an estimate of Eu²⁺'s light (r2SCAN+U ΔSCF and a learned potential's force constants) run on Sr4Lu6O13 [P21/m] finished: estimated Stokes shift of divalent europium luminescence = 0.76 eV, estimated FWHM of the Eu²⁺ emission band at 300 K = 361 meV